First-principles data

Compound, Symmetry, System, Functional, Remark, Result
AlIn7Ba2, C222, -, BLYP, -, density of states within about 0.4 eV of the Fermi level 0.309 states/eV per atom
ZrHfY4As5P, Cm, -, DFT (PBEsol), -, density of states within about 0.4 eV of the Fermi level 0.294 states/eV per atom; energy of mixing from Y4Hf2As5P and Y4Zr2As5P in the Cm structure -0.217 meV/atom
AuRu2Y3, P4/mmm, -, DFT (PBEsol), -, density of states within about 0.4 eV of the Fermi level 0.508 states/eV per atom
InPtF6, P-1, -, DFT (PBEsol), "doubtful: the average over energy may be far from the value at the Fermi level itself, and can even change the other way", density of states within about 0.4 eV of the Fermi level 0.330 states/eV per atom
Bi2InTe4, R-3m, "neutral missing Te atom (3-fold site), 28-atom cell", DFT-LDA, -, density of states within about 0.4 eV of the Fermi level 0.334 states/eV per atom
Cu3Au-type Cu3Pt, -, "Li incorporated on the Cu sublattice, 1 in 24", r2SCAN+rVV10, -, density of states within about 0.4 eV of the Fermi level 0.442 states/eV per atom
PdSr2Ge2, C2/m, "neutral missing Sr atom (11-fold site), 30-atom cell", DFT (PBEsol), -, density of states within about 0.4 eV of the Fermi level 0.535 states/eV per atom
Fe2LiP2, Fmmm, -, TM, -, density of states within about 0.4 eV of the Fermi level 0.628 states/eV per atom
Cu3Ag, P4/mmm, "neutral missing Ag atom, 32-atom cell", r2SCAN meta-GGA, -, density of states within about 0.4 eV of the Fermi level 0.286 states/eV per atom
HgCd3S4, Pm-3m, -, HSE06 hybrid DFT, -, density of states within about 0.4 eV of the Fermi level 0.073 states/eV per atom
NbTi5CN5, P3m1, -, r2SCAN+SOC, -, density of states within about 0.4 eV of the Fermi level 0.370 states/eV per atom
In2Pt5, Cccm, -, r2SCAN+SOC, -, density of states within about 0.4 eV of the Fermi level 0.481 states/eV per atom
cubic Laves phase Ir2Sc, -, "neutral missing Ir atom, 24-atom cell", WC, -, density of states within about 0.4 eV of the Fermi level 0.814 states/eV per atom
Fe2Lu, P63/mmc, "Ti incorporated on the Lu sublattice, 8.33% Ti", r2SCAN meta-GGA, doubtful, density of states within about 0.4 eV of the Fermi level 0.930 states/eV per atom; spin polarisation near the Fermi level -57.79 %; net spin moment of the cell 44.15 μB; largest spin moment on one atom 2.523 μB
Pd3Ti, I4/mmm, "neutral missing Pd atom (site 1 of 2), 32-atom cell", r2SCAN meta-GGA, -, density of states within about 0.4 eV of the Fermi level 0.584 states/eV per atom
Zn2Mg2S3Se, P4/mmm, -, DFT (PBEsol), -, density of states within about 0.4 eV of the Fermi level 0.174 states/eV per atom; shear modulus (Hill average) 50.61 GPa; Young's modulus (Hill average) 126.3 GPa; elastic constant C11 147.4 GPa; elastic constant C12 48.36 GPa; elastic constant C13 50.62 GPa
SnNiAuIn, P3m1, "neutral In self-interstitial, 36-atom cell", DFT (PBEsol), -, density of states within about 0.4 eV of the Fermi level 0.432 states/eV per atom
IrLa4O7, C2/m, -, HSE12s, -, density of states within about 0.4 eV of the Fermi level 0.121 states/eV per atom
Pt3Fe2Mo, P4/mmm, -, TM, -, density of states within about 0.4 eV of the Fermi level 0.713 states/eV per atom; spin polarisation near the Fermi level -21.91 %; largest spin moment on one atom 3.030 μB
CsCl-type RuSi, Pm-3m, "Li substituting for Si, 1 in 16", DFT-LDA, -, density of states within about 0.4 eV of the Fermi level 0.247 states/eV per atom
Rh4YB4, P42/nmc, -, SG4, -, density of states within about 0.4 eV of the Fermi level 0.416 states/eV per atom
InAuMg2, P4/mmm, "Pb incorporated on the In sublattice, 1 in 8", HSE06 hybrid DFT, -, density of states within about 0.4 eV of the Fermi level 0.314 states/eV per atom
HfZr5AlSb2, Amm2, -, HSE12, -, density of states within about 0.4 eV of the Fermi level 0.267 states/eV per atom
Y5GaGe3, Cm, -, r2SCAN meta-GGA, -, density of states within about 0.4 eV of the Fermi level 0.637 states/eV per atom; energy of mixing from Y5Ga4 and Y5Ge4 in the C2/m structure -19.69 meV/atom
Nb14VPt, P4/mmm, "Ti substituting for Nb (site 1 of 5), 1 in 28", r2SCAN meta-GGA, -, density of states within about 0.4 eV of the Fermi level 1.069 states/eV per atom
CoAl2, P4/mmm, "Sn substituting for Al, 1 in 16", WC, -, density of states within about 0.4 eV of the Fermi level 0.475 states/eV per atom
Au2Mg5Ba, Immm, "In incorporated on the Mg sublattice (2-fold site), 1 in 20", HSE06 hybrid DFT, -, density of states within about 0.4 eV of the Fermi level 0.447 states/eV per atom
AlBa2Te4, P21/m, "neutral missing Te atom (site 3 of 3), 28-atom cell", HSE06 hybrid DFT, "doubtful: the cells may differ in a second way, such as a distortion that only some of them made, so their differences needn't come from the stated change", density of states within about 0.4 eV of the Fermi level 0.002 states/eV per atom
RhTi2, I4/mmm, "Hf incorporated on the Rh sublattice, 1 in 9", r2SCAN meta-GGA, -, density of states within about 0.4 eV of the Fermi level 0.843 states/eV per atom
SnVS2Se2, Pm, "P incorporated on the Se sublattice (site 1 of 4), 25% P", optPBE-vdW, -, density of states within about 0.4 eV of the Fermi level 0.511 states/eV per atom; spin polarisation near the Fermi level 63.37 %; net spin moment of the cell 2.635 μB; largest spin moment on one atom 1.610 μB
Al6CrTi, P4/mmm, "neutral missing Ti atom, 32-atom cell", SCAN, -, density of states within about 0.4 eV of the Fermi level 0.400 states/eV per atom; spin polarisation near the Fermi level -16.04 %; net spin moment of the cell 10.24 μB; largest spin moment on one atom 2.985 μB
Sn4AgNi2, C2/m, -, r2SCAN+rVV10, -, density of states within about 0.4 eV of the Fermi level 0.339 states/eV per atom